Computed values

Task: estimate the LDA result for orthorhombic Ni2PtSi6 (space group Immm).
Answer: magnetic moment 0.00 Bohr magnetons per atom

Q: What does r2SCAN give for W2Cu (space group I4/mcm)?
A: The mean atomic volume is 14.4 Å^3/atom.

Task: estimate the r2SCAN result for monoclinic NaPdP2 (space group C2/c).
Answer: calculated minimum direct energy gap 1.02 eV

Q: What does r2SCAN give for orthorhombic Zr3AlGe2Si3 (010) (space group Cmcm)?
A: The surface energy is 1.70 J m-2.

Q: What does r2SCAN+rVV10 give for orthorhombic Sr3SiO (space group Pnma)?
A: The degree of elongation of the equilibrium particle shape is 1.01, the Wulff shape flatness is 1.04, the largest {hkl} Wulff area fraction is 59 %, the weighted surface energy γ̄ (Wulff shape) is 0.80 J m-2, the E_form (5 nm NP) is -1.362 eV/atom and the sphericity of the equilibrium crystal shape is 0.91.

Task: estimate the r2SCAN result for orthorhombic RbTi3TaSi6As2 (space group Amm2).
Answer: magnetic moment 0.00 Bohr magnetons per atom

Task: estimate the r2SCAN result for orthorhombic Pb3CdRu4O14 (space group Pmna).
Answer: K0 154 GPa

Task: estimate the HSEsol result for monoclinic Ca7Zn16SiSb16 (space group C2/m).
Answer: E_form -0.46 eV/atom

Q: What does r2SCAN give for the (110) surface of MgAlVO4 (space group Imma)?
A: The r2SCAN molecular adsorption energy of CH4 is -0.22 eV.

Task: estimate the RPBE result for half-Heusler NiZnSb (110).
Answer: RPBE adsorption energy of H -0.07 eV

Q: What does r2SCAN+rVV10 give for monoclinic ordered In2Se2.5S0.5 (space group C2/m)?
A: The modulus of rigidity is 26 GPa and the modulus of elasticity is 65 GPa.

Task: estimate the the study of doping limits (r2SCAN, against HSE06's band edges) result for tetragonal CdIn2SnN4 (space group I-42m).
Answer: p-type Fermi level limit above Ev 2.08 eV and upper limit of the Fermi level under n-type doping, measured down from the CBM -1.82 eV

Q: What does r2SCAN0 give for monoclinic Sr3Y8CrF32 (space group Pm) (remark: the magnetic order is undecided)?
A: The magnetic moment is 0.09 Bohr magnetons per atom.

Task: estimate the HSE06 result for monoclinic diselenium pentoxide (space group P21/c).
Answer: calculated energy gap 4.68 eV

Task: estimate the r2SCAN+rVV10 result for orthorhombic WONF (space group Pnma).
Answer: mean atomic volume 12.9 Å^3/atom

Q: What does r2SCANh give for orthorhombic RbReO3 (space group Cmmm)?
A: The mean atomic volume is 13.4 Å^3/atom.

Task: estimate the r2SCAN result for the (01-12) surface of Sr3IrO6 (space group R-3c).
Answer: IP 3.32 eV

Task: estimate the r2SCAN+rVV10 result for triclinic LiGdHg16Be2Se20 (space group P1).
Answer: calculated energy gap 0.22 eV

Task: estimate the r2SCAN+rVV10 result for rhombohedral titanium monosulfide (space group R3m).
Answer: modulus of rigidity 48 GPa and modulus of elasticity 120 GPa

Q: What does r2SCAN+U give for monoclinic Ti3SnNb2O13 (space group P2/m)?
A: The K0 is 176 GPa.

Q: What does HSE06 give for NaPd3AsP5 (space group Cc)?
A: The calculated energy gap is 1.17 eV.

Q: What does r2SCAN give for cubic YCu6O8 (space group Fm-3m)?
A: The modulus of rigidity is 45 GPa and the modulus of elasticity is 123 GPa.

Q: What does r2SCAN give for TlZnScSe3 (space group R3m)?
A: The calculated energy gap is 1.14 eV.

Task: estimate the r2SCAN result for AgZn2AlSe4 (space group I-42m).
Answer: E_form -0.79 eV/atom